Calculated properties

Calculations on the Sb_Si substitutional defect at the (101) twin boundary in MnP-type NiSi (solute on the Si site 1.8 Å away from the interface plane, boundary area of 1.01 nm² per solute atom) with r²SCAN (remark: not checked against measurements; may depend strongly on the coverage) yield a segregation energy relative to a substitutional site in bulk NiSi (negative = favorable segregation) of -0.37 eV. With r²SCAN, we obtain for Pnma NiSi(010) ∥ TaN(0001) (WC-type, Ta-terminated) coincidence interface with P on an Si site (solute replacing the most compressed Si atom, one per 1.42 nm², 5:19 surface-cell coincidence, 7.4° rotation, strain on TaN 3.5% and -3%) (remark: not checked against measurements; an idealized interface, with no sites tried inside the TaN) a segregation energy relative to a substitutional site in bulk NiSi (negative = favorable segregation) of -0.28 eV.